ordered BaCd0.5Zn0.5 in Fm-3m was studied in isotropic Eliashberg theory in PBEsol, where its Tc (isotropic Migdal–Eliashberg) equals 0.6 K.
OsRh in P-6m2 was studied in r²SCAN, where its net magnetization equals 0.00 Bohr magnetons per atom.
AuZrTe5 in Cmcm was studied in r2SCAN+rVV10, from the Fermi surface, where its average unscreened plasma frequency equals 2.95 eV.
Within r2SCAN+D4, Ac2CCl2 in R-3m is found to have a conduction-band effective mass of 0.68 m0.
Within r²SCAN, Hf3N4 in C2/m is found to have a D_calc of 10.69 g/cm³, an energy above the convex hull of competing phases of -86 meV/atom and an E_coh per atom of 7.34 eV per atom. Experiment gives Hf3N4 (cubic (c-Hf3N4), I-43d) a density of 13.06 g/cm³.
Li3BaCd2P3 in P6_3/mmc was studied in the Wannier-Mott model (on r2SCAN's masses and permittivity), where its Wannier exciton Bohr radius aX equals 61.7 Å and its Wannier-Mott exciton binding energy equals 0.012 eV.
Within DD-RSH-CAM with spin-orbit coupling, ordered Rb0.5Na0.5Br in R-3m is found to have a computed smallest vertical gap relative to the band gap Eg, both from DD-RSH-CAM of 0.00 eV.
Within r²SCAN, Au3HgBi2 in P-6m2 is found to have a net magnetization of 0.00 Bohr magnetons per atom.
Within r2SCAN+rVV10, GeBrF in P2_12_12_1 is found to have a volume per atom of 22.8 A^3/atom.
Within r2SCAN+rVV10, NbV2O6(PO4) in P4/n is found to have a net magnetization of 0.00 Bohr magnetons per atom.
Within r2SCAN+U, CuCoO2 delafossite is found to have a D_calc of 6.54 g/cm³ and an energy above the convex hull of competing phases of -10 meV/atom.
Within r²SCAN, CaB2C6 in Amm2 is found to have a formation energy from the elements of -0.20 eV per atom.
BaTaVO6 in Pc was studied in r2SCAN, for one domain at 0 K, where its abs(d33) equals 4.4 pC/N.
Within r²SCAN, Tl3(BH4)Br2 in P3m1 is found to have a computed direct gap Eg^dir of 3.00 eV.
Within r²SCAN, LiIrSi4 in I4/mcm is found to have a D_calc of 6.19 g/cm³, an E_coh per atom of 4.90 eV per atom and an electronic DOS g(EF) of 0.064 per eV per atom.
Within PBEsol, OsSiS in Pmn21 is found to have a net magnetization of 0.00 Bohr magnetons per atom.
Li2ZnCl4 in Fd-3m was studied in HSE06, where its computed band-gap energy equals 5.87 eV.
Within PBEsol, NaYPd2Sb2 in P6_3/mmc is found to have a D_calc of 7.64 g/cm³ and an electronic DOS g(EF) of 0.47 per eV per atom.
Ru2GaAl2 in I4/mmm was studied in r²SCAN, where its ρ(300 K) for 8 nm × 8 nm wire from r2SCAN equals 16.0 uOhm cm.
Within the Bethe-Salpeter equation (on r2SCAN's bands), WSb2O6 in Fmm2 is found to have an Eb^BSE (lowest singlet exciton) of 0.400 eV and a singlet–triplet energy gap ΔEST of 11.5 meV.
Tl2(BH4)Br in R3m was studied in r2SCAN+rVV10, where its shear modulus equals 7.3 GPa and its Young's modulus E equals 19.5 GPa.
LiDyPdBi in F-43m was studied in r²SCAN, where its volume per atom equals 20.3 A^3/atom.
CaCeSi4 in P6/mmm was studied in PBEsol, where its resistivity of a square wire of width 8 nm at 300 K equals 35.8 uOhm cm.
Within PBE, PbPt2Te3 in P3m1 is found to have a volume per atom of 26.7 A^3/atom.